Cr3Al9Si (P63/mmc) by DFT-PBE => largest local spin magnetic moment μ_spin 0.000 μ_B